Computed values

With DFT (r2SCAN), we obtain for Os migration by the vacancy mechanism in Cu [Fm-3m] (on Cu's site, paired with a vacancy of Cu) a net Bader charge of the Os atom in the transition state of -0.29 e, a μ(Os) at the transition state of 0 μB, a relaxation volume ΔV_rel at the transition state of -0.2 Å^3 and a closest Os-Cu contact in the saddle-point configuration of 2.41 Å.